DFT results

- Sn2Hg2YbCa (P3m1): r²SCAN density of states at the Fermi level with spin-orbit coupling 0.23 per eV per atom
- RuFe3Hf2 (P63/mmc): r²SCAN density of states at the Fermi level with spin-orbit coupling 0.54 per eV per atom, E_coh with spin-orbit coupling 5.64 eV per atom
- CoFeSb6 (C2/m): r²SCAN density of states at the Fermi level with spin-orbit coupling 0.06 per eV per atom
- Be2Pt3Ce (P6/mmm): r²SCAN density of states at the Fermi level with spin-orbit coupling 0.44 per eV per atom
- Mg2IrZn3 (R-3m): r²SCAN density of states at the Fermi level with spin-orbit coupling 0.35 per eV per atom, E_coh with spin-orbit coupling 2.75 eV per atom
- OsReV6 (P4/mmm): r²SCAN density of states at the Fermi level with spin-orbit coupling 0.64 per eV per atom
- Zn6Au2Cu (Immm): r²SCAN density of states at the Fermi level with spin-orbit coupling 0.29 per eV per atom
- Au2IrSc8 (C2/m): r²SCAN density of states at the Fermi level with spin-orbit coupling 0.37 per eV per atom
- Ir3Sc3Ge2B (P-62m): r²SCAN density of states at the Fermi level with spin-orbit coupling 0.32 per eV per atom
- Ni2ZnSbO6 (R3): r2SCAN+U density of states at the Fermi level with spin-orbit coupling 0.03 per eV per atom
- Y5CaTe6 (C2/m): r2SCAN+rVV10 density of states at the Fermi level with spin-orbit coupling 0.47 per eV per atom
- IrRuSb6 (C2/m): r2SCAN+rVV10 density of states at the Fermi level with spin-orbit coupling 0.60 per eV per atom